Compound  Space group  System  Functional  Remark  Result
ordered ZnSe0.5S0.5  P-4m2, #115  2 + 2 superlattice  DFT-PBEsol  -  hole eff. mass (directional harmonic avg.) 0.298 m₀
scheelite-type barium molybdate  -  -  BLYP+U  doubtful  hole eff. mass (directional harmonic avg.) 3.513 m₀
SnMg2GeO6  Amm2, #38  2 + 2 superlattice  DFT-PBEsol  doubtful  hole eff. mass (directional harmonic avg.) 2.115 m₀
ZnSiAsP  I212121, #24  1 + 1 superlattice  HLE17  -  hole eff. mass (directional harmonic avg.) 0.331 m₀
tin diselenide  I-42d, #122  -  DFT-r2SCAN  -  hole eff. mass (directional harmonic avg.) 0.501 m₀
MgSr3Se4  P4/mmm, #123  -  DFT-PBEsol  -  hole eff. mass (directional harmonic avg.) 0.405 m₀; isotropic shear modulus μ (Hill approximation) 29.89 GPa; Young's modulus (Voigt–Reuss–Hill average) 74.15 GPa; elastic modulus C11 84.11 GPa; elastic modulus C12 39.04 GPa; elastic modulus C13 18.12 GPa
GdVO4  I41/amd  -  optB88-vdW+U+SOC  doubtful  hole eff. mass (directional harmonic avg.) 5.047 m₀
CdCaSi2O6  P4/mmm, #123  1 + 1 superlattice  DFT-r2SCAN  -  hole eff. mass (directional harmonic avg.) 1.127 m₀
In2As2TeSSe4  P3m1  1 + 1 superlattice  rev-vdW-DF2  doubtful: the gap is so narrow that the bands may be inverted  hole eff. mass (directional harmonic avg.) 0.858 m₀
Sn4Ca2Se3S3  P2/m, #10  1 + 1 superlattice  DFT-r2SCAN  -  hole eff. mass (directional harmonic avg.) 0.185 m₀
CaBaSeTe  P21/m, #11  -  DFT-r2SCAN  -  hole eff. mass (directional harmonic avg.) 0.453 m₀
CdSiAsP  P-4, #81  2 + 2 superlattice  vdW-DF-C09  -  hole eff. mass (directional harmonic avg.) 0.211 m₀
Cu2NaKTe2  P-3m1, #164  -  PBEsol+SOC  -  hole eff. mass (directional harmonic avg.) 0.121 m₀
AuAgKFrTe2  P-3m1, #164  2 + 2 superlattice  DFT-HSE06  doubtful: the gap is so narrow that the bands may be inverted  hole eff. mass (directional harmonic avg.) 0.046 m₀
IrRuGaTi  R-3m, #166  2 + 2 superlattice  DFT-r2SCAN  -  hole eff. mass (directional harmonic avg.) 0.341 m₀
MgCaSrH6  P-3m1, #164  2 + 2 superlattice  rSCAN  -  hole eff. mass (directional harmonic avg.) 0.480 m₀